Crystal; Symmetry; Functional; Result
Cu2InO4; I4_1/a; r2SCAN shifted to the HSE06 gap; "calculated absorption edge offset above E_g 0.10 eV; lowest photon energy with direct absorption coefficient α_dir ≥ 10 μm⁻¹ 1.88 eV; direct absorption coefficient at 589 nm 34 per μm; ideal solar cell efficiency η (thickness L = 0.5 μm, direct absorption) 23.7 %"
AlNb2Ni3; P6_3/mmc; DFT (r2SCAN); "resistivity × MFP, worst axis 12.8 ×10⁻¹⁶ Ω m²; current spin polarisation P 13 %"